1. YIr4Ga6 (No. 121), (0 0 1) slab, 9.2 Å film: PBEsol specific surface energy 1.7 J/m^2
2. Sr3Al2Si2 (No. 71), (0 1 0) slab, 4.8 Å film: HSEsol (remark: doubtful: it includes the strain energy of another functional's geometry) specific surface energy 0.8 J/m^2
3. Sr2CdO3 (No. 164), (10-10) slab, 12.3 Å film: SevenNet-0 (machine-learned potential) specific surface energy 1.1 J/m^2
4. HfZrMoIr (No. 216), (1 1 0) slab, 6.9 Å film: LDA (remark: doubtful: it includes the strain energy of another functional's geometry) specific surface energy 2.8 J/m^2
5. NbPt2 (No. 71), (1 1 0) slab, 11.4 Å film: HSE06 (remark: doubtful: it includes the strain energy of another functional's geometry) specific surface energy 2.1 J/m^2
6. Sr2Cu (Pnma), (010) surface, 6.4 Å film: MACE-MPA-0 (machine-learned potential) specific surface energy 0.4 J/m^2
7. hexagonal yttrium oxide (No. 164), (10-11) slab, 11.1 Å film: HSE06 specific surface energy 1.9 J/m^2; vs lab value: Y2O3 (cubic, Ia-3): mean surface energy = 1.66 J/m² (surface enthalpy)
8. Hf2TiVN4 (No. 166), (11-20) slab, 4.6 Å film: SevenNet-l3i5 (machine-learned potential) specific surface energy 2.5 J/m^2
9. IrZnGa (No. 189), (10-10) slab, 8.2 Å film: PBEsol specific surface energy 1.5 J/m^2
10. Ba2ThCu2S5 (No. 12), (0 1 0) slab, 8.1 Å film: r2SCAN+SOC (remark: doubtful: it includes the strain energy of another functional's geometry) specific surface energy 0.8 J/m^2
11. BaLaPd2P2 (No. 164), (11-20) slab, 8.4 Å film: HSE06 (remark: doubtful: it includes the strain energy of another functional's geometry) specific surface energy 1.1 J/m^2
12. YPd2Si (P63/mmc), (10-10) surface, 14.7 Å film: HSE06 (remark: doubtful: it includes the strain energy of another functional's geometry) specific surface energy 1.7 J/m^2
13. KCdAs (P4/nmm), (100) surface, 9.0 Å film: PBEsol specific surface energy 0.4 J/m^2
14. Ta2Mn3Si (No. 194), (10-10) slab, 4.2 Å film: PET-OMat-S (machine-learned potential) specific surface energy 2.9 J/m^2
15. Al2SiTe (I-42d), (110) surface, 6.3 Å film: LDA (remark: doubtful: it includes the strain energy of another functional's geometry) specific surface energy 0.8 J/m^2
16. CaBiO2Cl (No. 11), (0 1 0) slab, 10.2 Å film: HSE06 specific surface energy 0.6 J/m^2
17. TaZn8 (No. 139), (1 0 0) slab, 8.2 Å film: HISS (remark: doubtful: it includes the strain energy of another functional's geometry) specific surface energy 0.9 J/m^2
18. Cu8In (No. 139), (1 0 0) slab, 7.8 Å film: r2SCAN specific surface energy 1.6 J/m^2
19. HfMn2P2 (No. 139), (1 0 0) slab, 5.7 Å film: r2SCAN+rVV10 (remark: doubtful: it includes the strain energy of another functional's geometry) specific surface energy 2.2 J/m^2
20. SrSnS3 (No. 148), (11-20) slab, 13.6 Å film: PBEsol specific surface energy 0.3 J/m^2
21. GdOs2Si2 (No. 139), (1 0 0) slab, 6.2 Å film: PBEsol specific surface energy 2.6 J/m^2
22. In3Se (No. 166), (11-20) slab, 5.9 Å film: HSE06 (remark: doubtful: it includes the strain energy of another functional's geometry) specific surface energy 0.3 J/m^2
23. Hf4GaSnN2 (No. 187), (11-20) slab, 4.8 Å film: r2SCAN specific surface energy 1.7 J/m^2
24. Cs4CaF5 (No. 87), (0 0 1) slab, 4.5 Å film: GAM (remark: doubtful: it includes the strain energy of another functional's geometry) specific surface energy 0.2 J/m^2
25. Ag2SnTe3 (No. 43), (0 1 0) slab, 6.8 Å film: HISS (remark: doubtful: it includes the strain energy of another functional's geometry) specific surface energy 0.4 J/m^2
26. Pd2CuIn4 (No. 166), (10-11) slab, 10.9 Å film: SevenNet-l3i5 (machine-learned potential) specific surface energy 0.6 J/m^2
27. TiW4 (No. 87), (1 1 0) slab, 5.0 Å film: PET-MAD-S 1.6 (machine-learned potential) specific surface energy 4.1 J/m^2
28. Y3Te2Se (I4/mmm), (001) surface, 9.1 Å film: r2SCAN+SOC (remark: doubtful: it includes the strain energy of another functional's geometry) specific surface energy 0.2 J/m^2
29. YPd2Ga (Pnma), (110) surface, 7.6 Å film: optPBE-vdW (remark: doubtful: it includes the strain energy of another functional's geometry) specific surface energy 1.3 J/m^2
30. RhCo3 (Pm-3m), (311) surface, 4.3 Å film: PET-OMat-S (machine-learned potential) specific surface energy 2.3 J/m^2
31. Nb2Co2In (P4/mbm), (100) surface, 14.0 Å film: r2SCAN specific surface energy 2.3 J/m^2
32. CaZnP (C2/m), (100) surface, 9.6 Å film: PBEsol+D3(BJ) (remark: doubtful: it includes the strain energy of another functional's geometry) specific surface energy 1.4 J/m^2